DFT results

| Formula | Case | Method | Remark | Density of atomic contacts across the interface between film-side O and electrode-side W [per nm²] | Minimum O(film)–W(electrode) interatomic distance d_min [Å] | avg. contact length, film O to electrode W [Å] | Density of atomic contacts across the interface between film-side Sr and electrode-side W [per nm²] | Minimum Sr(film)–W(electrode) interatomic distance d_min [Å] | avg. contact length, film Sr to electrode W [Å] |
|---|---|---|---|---|---|---|---|---|---|
| a shorted capacitor of polar (Pca21) Hf0.5Zr0.5O2 (001) between W(110) electrodes | 8 cation planes thick, ordered alloy, bcc W strained to fit the film, abrupt single-domain model, polarization counted from cubic fluorite, with Sr in place of all the outermost cations and 1 O removed for each outermost cation at its top interface, polarized away from the top interface, at the interface that the polarization points away from | r2SCAN+rVV10 | not checked against measurements; the film reconstructed here | 12.6 | 1.85 | 2.13 | 27.8 | 3.27 | 3.70 |